First-principles data

rev-vdW-DF2 predicts that CuIn2AsS2 (100) in I-4m2 (film thickness 8.1 Å) has a valence band maximum below the vacuum level of 4.9 eV.
DFT (PBEsol) gives FrK2NbO4 (100) in I-42m (film thickness 13.0 Å) a valence band maximum below the vacuum level of 5.5 eV.
r²SCAN+rVV10 predicts that the (11-20) surface of RbK3Na2As2 in P3m1 (13.3 Å film) has a valence band maximum below the vacuum level of 2.8 eV.
r2SCAN meta-GGA predicts that ScAgTe2 (001) in P-421m (film thickness 4.6 Å) has a valence band maximum below the vacuum level of 5.9 eV.